Computed values

Calculations on Pb3SnO in Pm-3m with optB88-vdW (remark: doubtful) yield a D(E) averaged from about 0.2 eV below to about 0.2 eV above EF of 0.232 states/eV per atom.
Calculations on CrCuSeTe in P3m1 (+0.8% uniaxial strain along [0001]) with LDA yield a D(E) averaged from about 0.2 eV below to about 0.2 eV above EF of 0.261 states/eV per atom, an average band velocity magnitude at EF of 3.316 10⁵ m/s, a spin polarisation near the Fermi level of 67.57 % and a largest local magnetic moment (spin contribution) of 3.212 Bohr magnetons.
With WC, we obtain for L12 Ag3In ((111) biaxial strain, ε = +0.8%) (remark: doubtful) a D(E) averaged from about 0.2 eV below to about 0.2 eV above EF of 0.319 states/eV per atom.
Calculations on LiAuH2O2 in Pm with PBEsol yield a D(E) averaged from about 0.2 eV below to about 0.2 eV above EF of 0.095 states/eV per atom.